Simulation summary

When CF₂ on 1 ML fcc-site H preadsorbed on Ru(0001) (molecular adsorption, coverage 0.99 nm⁻²) is calculated with rev-vdW-DF2 (remark: at best metastable, as a reacted form is lower in r2SCAN+rVV10; a bond of the surface opens), the shortest bond from adsorbate C to surface Ru is 2.06 Å.